First-principles data

At the optB88-vdW level, Cu3 Ni1 Ru1 (Imm2) (+3.38% shear strain between [010] and [100]) shows a density of states N(E) averaged over approximately EF ± 0.2 eV of 0.896 states/eV per atom.
At the optPBE-vdW level, Hf2 Nb1 Tl1 (Cmcm) shows a density of states N(E) averaged over approximately EF ± 0.2 eV of 0.921 states/eV per atom.
According to DFT-r2SCAN, Cu1 F6 Hf1 (R-3) has a density of states N(E) averaged over approximately EF ± 0.2 eV of 0.549 states/eV per atom, a spin polarization P close to the Fermi level of -100 % and a maximum atom-resolved spin moment of 0.821 Bohr magnetons.
According to TM, Ca4Zn2N2BiSb (P4/mmm) (+1.5% shear strain between [001] and [110]) has a density of states N(E) averaged over approximately EF ± 0.2 eV of 0.098 states/eV per atom, an elastic strain energy of 0.864 meV atom⁻¹ and a τ of 0.924 GPa.
At the HSE12 level, In3 Pt3 Sc2 Zr1 (Amm2) shows a density of states N(E) averaged over approximately EF ± 0.2 eV of 0.362 states/eV per atom.
According to DFT-HSE06, Ag1 Cu4 Ir3 (Cm) (+1% biaxial strain in the (001) plane) has a density of states N(E) averaged over approximately EF ± 0.2 eV of 0.741 states/eV per atom.
According to r2SCAN+rVV10, Ta2HfSiC4 (P3m1) has a density of states N(E) averaged over approximately EF ± 0.2 eV of 0.331 states/eV per atom.
According to DFT-PBEsol, a nanosheet of Ga3 Hg3 Se4 Te2 has a density of states N(E) averaged over approximately EF ± 0.2 eV of 0.235 states/eV per atom.